Simulation summary

| formula | space group | method | ⟨dNN⟩ (B site, 6-fold coordination) [Å] |
|---|---|---|---|
| Ti₄BO | P2/m | PBEsol | 2.159 |